Formula & Space group & System & Functional & Remark & Result \\
\hline
beta-Si₃N₄ & - & point defect C_Si, charge +1, spin 1/2, about Cs symmetry, nucleus: N with 2 Si at 1.72 to 1.73 Å, with the most spin & r²SCAN on HSE06 geometries & in a test radical the isotropic part was over 25% off the all-electron value & isotropic ¹⁴N hyperfine coupling a 47.5 MHz; axial ¹⁴N hyperfine coupling b (A∥ = a + 2b) 36.7 MHz \\
wurtzite GaN & #186 & point defect Cu_Ga, charge -1, spin 1/2, about Cs symmetry, nucleus: N with 3 Ga at 1.90 to 1.91 Å and 1 Cu at 2.05 Å, 2.05 Å from the atom with the most spin & r²SCAN on HSE06 geometries & in a test radical the isotropic part was over 25% off the all-electron value & isotropic ¹⁴N hyperfine coupling a 4.33 MHz; axial ¹⁴N hyperfine coupling b (A∥ = a + 2b) 2.23 MHz \\
sinoite (Si₂N₂O) & - & point defect V_Si, charge +1, spin 1/2, about C1 symmetry, nucleus: N with 3 Si at 1.72 to 1.74 Å, 2.48 Å from the atom with the most spin & HSE & the state is in doubt & isotropic ¹⁴N hyperfine coupling a 11.3 MHz; axial ¹⁴N hyperfine coupling b (A∥ = a + 2b) 10.3 MHz; quadrupole coupling eQVzz/h of ¹⁴N -1.16 MHz; field-gradient asymmetry η 0.02; net spin on the atom (in its Voronoi cell) 0.182 electrons; net s spin on the atom (in its PAW sphere) 0.007 electrons \\
2H-AlN & - & (Hᵢ + O_N) complex, charge +1, spin 1/2, about Cs symmetry, nucleus: N with 4 Al at 1.89 to 1.91 Å and 1 H at 2.08 Å, 2.08 Å from the atom with the most spin, mean of 2 alike & r²SCAN on HSE06 geometries & this charge is never the stable one; in a test radical the isotropic part was over 25% off the all-electron value & isotropic ¹⁴N hyperfine coupling a 17.5 MHz; axial ¹⁴N hyperfine coupling b (A∥ = a + 2b) 4.86 MHz \\
h-BN & #194 & (Hᵢ + V_B) complex, at the measured lattice, charge 0, spin 1, about C2v symmetry, nucleus: N with 1 H at 1.02 Å and 2 B at 1.42 Å, 2.76 Å from the atom with the most spin & HSE & - & isotropic ¹⁴N hyperfine coupling a 6.66 MHz; axial ¹⁴N hyperfine coupling b (A∥ = a + 2b) 2.19 MHz; quadrupole coupling eQVzz/h of ¹⁴N 1.81 MHz; field-gradient asymmetry η 0.67; net spin on the atom (in its Voronoi cell) 0.058 electrons; net s spin on the atom (in its PAW sphere) 0.006 electrons \\